LDA + Landauer transport gives Mn at the (10-11)[1-210] symmetric tilt grain boundary in hcp Ru (substituting for Ru, 1.52 solute atoms per nm²) (remark: the same calculation in r2SCAN missed its lab check on pure metals' clean boundaries; the functionals differ widely on the added resistance; what a magnetic solute adds depends strongly on the functional; the functionals differ on the solute's moment; may not be converged; its magnetic state is unsure) an increase in resistance-area product over the clean boundary of 0.002 fΩ m², an area-specific resistance of 0.284 fΩ m², an average electron reflection coefficient of 31.6 % and a Landauer conductance per unit area of 1.110 ×10¹⁵ S/m².
LAK + Landauer transport gives S at the symmetric Σ3 (111)[1$\bar{1}$0] tilt GB in body-centered cubic Mo (interstitial site, solute coverage 2.91 atoms/nm²) (remark: the same calculation in r2SCAN missed its lab check on pure metals' clean boundaries; may not be converged) an increase in resistance-area product over the clean boundary of 0.225 fΩ m², an area-specific resistance of 1.03 fΩ m², an average electron reflection coefficient of 54.5 % and a Landauer conductance per unit area of 0.5283 ×10¹⁵ S/m².
PBEsol + Landauer transport gives molybdenum at the Σ3 (111) coherent twin boundary with a [1$\bar{1}$0] tilt axis in fcc copper (Cu-site substitution, solute areal density 6.02 nm⁻²) (remark: the same calculation in r2SCAN missed its lab check on pure metals' clean boundaries; the solute hardly binds there; the solute's site lies off the boundary plane; may not be converged) an increase in resistance-area product over the clean boundary of 1.35 fΩ m², an area-specific resistance of 1.38 fΩ m², an average electron reflection coefficient of 60.6 % and a Landauer conductance per unit area of 0.4400 ×10¹⁵ S/m².
LAK + Landauer transport predicts that silicon incorporated on aluminum sites at the Σ9 symmetric tilt GB (plane (221), rotation axis [1$\bar{1}$0]) in CsCl-type NiAl (1.35 solutes per nm² of boundary) (remark: the same calculation in r2SCAN missed its lab check on pure metals' clean boundaries; a lower structure may exist; may not be converged) has an increase in resistance-area product over the clean boundary of -0.060 fΩ m², an area-specific resistance of 1.12 fΩ m², an average electron reflection coefficient of 54.2 % and a Landauer conductance per unit area of 0.4849 ×10¹⁵ S/m².
LAK + Landauer transport gives Ru-site Mg in the Σ5 (310)/[001] symmetric tilt GB of RuAl with the CsCl structure (1.18 solutes per nm² of boundary) (remark: the same calculation in r2SCAN missed its lab check on pure metals' clean boundaries; may not be converged) an increase in resistance-area product over the clean boundary of -0.19 fΩ m², an area-specific resistance of 2.38 fΩ m², an average electron reflection coefficient of 75.6 % and a Landauer conductance per unit area of 0.3176 ×10¹⁵ S/m².
r²SCAN + Landauer transport gives Cu at the Σ11 (113)[1$\bar{1}$0] symmetric tilt grain boundary in fcc Rh (Rh-site substitution, solute areal density 8.35 nm⁻²) (remark: this method missed its lab check on pure metals' clean boundaries; may not be converged) an increase in resistance-area product over the clean boundary of 0.195 fΩ m², an area-specific resistance of 0.390 fΩ m², an average electron reflection coefficient of 47.9 % and a Landauer conductance per unit area of 1.229 ×10¹⁵ S/m².